DFT results

We ran r2SCAN meta-GGA on a Ru interstitial (Ru_{i}) in zincblende AsGa (overall spin moment 0 μB when the defect charge is +2, 1 μB when it is +1) (remark: this method missed its lab check) and found that its double donor level (2+/+) above E_v is 0.11 eV and its double donor level (2+/+) below E_c is 0.85 eV.
We ran HSE06 hybrid DFT on a S substitutional on O (S_{O}) in rutile O2Sn (space group P42/mnm) (overall spin moment 1 μB when the defect charge is +5, 0 μB when it is +4) (remark: one charge is never the lowest (negative U); the same atoms are lower as another defect; it has rearranged away from the named sites; an unsure charge correction) and found that its transition level (5+/4+) above E_v is 0.66 eV and its transition level (5+/4+) below E_c is 2.21 eV.